Simulation summary

We ran r²SCAN on TaMnIrRh (space group I-4m2, tetragonal) (remark: doubtful: it relaxed to a cell whose proportions differ from the given one's by over 8%) and found that its heat of formation is -0.60 eV per atom. When ordered In0.25Al0.75As0.25Sb0.75 (space group R3m, rhombohedral) is calculated with LDA, the heat of formation is -0.19 eV per atom. When VIrRhCo (space group Pmmm, orthorhombic) (external pressure of 8 GPa) is calculated with v2-sregTM, the density of states N(E) averaged over approximately E_F ± 0.2 eV is 0.536 states/eV per atom and the Fermi-surface average of v_F is 4.408 10⁵ m/s. We ran HSE06 on Co3Pd (space group Pmmn, orthorhombic) (constrained to the Co3Ni lattice) and found that its density of states N(E) averaged over approximately E_F ± 0.2 eV is 0.312 states/eV per atom, its spin polarisation near the Fermi level is -49.29 % and its max. atomic spin moment m_s is 2.097 μ_B.